Computed values

CsPb₂NpCl₈ in No. 2 | r2SCAN+rVV10 shifted to the HSE06 gap | optical absorption edge at 1 μm⁻¹ (direct transitions only): 3.01 eV | theoretical energy difference ΔE (absorption onset minus band gap): 0.15 eV | optical absorption edge at 10 μm⁻¹ (direct transitions only): 5.63 eV | direct contribution to the absorption coefficient at 589 nm: 0.00 per μm | ideal solar cell efficiency η (thickness L = 0.5 μm, direct absorption): 4.2 %
C₁₂H₁₄AgN₇O₃ in No. 15 | r2SCAN+rVV10 shifted to the HSE06 gap | optical absorption edge at 1 μm⁻¹ (direct transitions only): 3.29 eV | theoretical energy difference ΔE (absorption onset minus band gap): 0.10 eV | optical absorption edge at 10 μm⁻¹ (direct transitions only): 3.84 eV | direct contribution to the absorption coefficient at 589 nm: 0.00 per μm | ideal solar cell efficiency η (thickness L = 0.5 μm, direct absorption): 2.3 %
NaSr2AcS4 in P2/m | r2SCAN+rVV10 shifted to the HSE06 gap | optical absorption edge at 1 μm⁻¹ (direct transitions only): 3.50 eV | theoretical energy difference ΔE (absorption onset minus band gap): 0.71 eV | optical absorption edge at 10 μm⁻¹ (direct transitions only): 3.90 eV | direct contribution to the absorption coefficient at 589 nm: 0.00 per μm | ideal solar cell efficiency η (thickness L = 0.5 μm, direct absorption): 2.1 %
Li₃PtSc₃O₈ in No. 166 | r2SCAN shifted to the HSE06 gap | optical absorption edge at 1 μm⁻¹ (direct transitions only): 4.57 eV | theoretical energy difference ΔE (absorption onset minus band gap): 0.61 eV | optical absorption edge at 10 μm⁻¹ (direct transitions only): 5.54 eV | direct contribution to the absorption coefficient at 589 nm: 0.00 per μm | ideal solar cell efficiency η (thickness L = 0.5 μm, direct absorption): 0.0 %